Calculated properties

Task: estimate the r2SCAN+rVV10 result for a single Cu adatom on the Al(111) surface whose outermost layer is one-quarter Bi (remark: the adatom is metastable, as it's lower once it enters or rearranges the surface; the adatom is partly embedded, or the surface buckles under it; the added element's arrangement is assumed).
Answer: energy change for site exchange with a surface atom -0.108 eV